- fcc Cu, (110) facet, 7.5 Å thick layer: r2SCAN+rVV10 work function Φ 4.56 eV [experiment: work function = 4.48 eV (fcc, single crystal, (110) face, photoemission)]
- CdZn5STe5 (P3m1): hybrid DFT (HSE06) computed maximum gap around the Fermi energy 1.109 eV, computed gap between the highest occupied and lowest unoccupied levels 1.109 eV
- ordered Ga0.2Al0.8P (Imm2): DFT (PBE) E_form -0.60 eV per atom
- Zr2MoRh3 (R-3m), point defect Hf_Zr, -1.5% biaxial strain in the (0001) plane (cubic {111}), 1 in 8 substituted: PET-OMat-S (machine-learned potential) ΔE_sub -0.04 eV
- NbMoN2 (P-6m2), neutral Mo-on-Nb antisite, 36-atom cell, from the pure elements: DFT (PBE) (remark: doubtful: it includes the strain energy of another functional's geometry) formation energy E_f 1.59 eV
- ordered Ge0.4Si0.6 (C2/m): PET-OMat-S (machine-learned potential) E_form 0.01 eV per atom
- Nb6AsP5 (Imm2), (010) facet, 10.0 Å thick layer: DFT (PBEsol) specific surface energy 2.91 J/m2
- MoGeSi (Pmn21), point defect W_Mo (next to 5 Ge and 4 Si), doped with 25% tungsten: DFT-LDA density of states N(E) averaged over approximately EF ± 0.4 eV 0.124 states/eV per atom
- cubic CdF2, (110) facet, 21.0 Å thick layer: r2SCAN+D3(BJ) E_vac − E_CBM 4.05 eV [experiment: CdF2 (fluorite, Fm-3m): electron affinity = 4 eV (single crystal, photoemission yield)]
- Hf2CN (Pmmn), (010) facet, 4.6 Å thick layer: DFT (PBE) work function Φ 2.50 eV
- Co3Pd2 (I4/mmm), (110) facet, 5.5 Å thick layer: DFT (PBE) work function Φ 4.60 eV
- TaMoCN (P3m1), point defect Ti_Ta (next to 6 C), on 1 of 8 sublattice sites: DFT (PBE) density of states N(E) averaged over approximately EF ± 0.4 eV 0.362 states/eV per atom